[GGA-PBEsol] CuSbS (No. 31): formation energy = -0.15 eV per atom